Calculated properties

Compound & Symmetry & Functional & Elastic constant (C11) [GPa] & Elastic constant (C12) [GPa] & Elastic constant (C13) [GPa] & Elastic constant (C33) [GPa] & Elastic constant (C44) [GPa] & Elastic constant (C66) [GPa] \\
\hline
BaGa$_{3}$Al$_{4}$ & P4/mmm, no. 123 & r2SCAN & 109 & 31.6 & 36.3 & 128 & 59.8 & 43.0 \\